DFT results

Pt3CuZn4 intermetallic (No. 139) / r²SCAN / ρλ figure of merit along the worst transport axis: 12.7 ×10⁻¹⁶ Ω m²
La3MgNi3 intermetallic (No. 63) / r²SCAN / ωp: 2.76 eV / root mean square (RMS) electron velocity on the Fermi surface: 2.83 ×10⁵ m/s / interconnect figure of merit ρλ: 19.6 ×10⁻¹⁶ Ω m² / ωp,min: 2.45 eV / ωp,max: 3.18 eV / resistivity × MFP along the best axis: 16.2 ×10⁻¹⁶ Ω m²